Computed values

When C4 Ta7 Zr1 (P3m1) is calculated with DFT-HSE06 (remark: doubtful), the formation energy referenced to the P-3m1 phases of Zr2C and Ta2C is 12.93 meV/atom.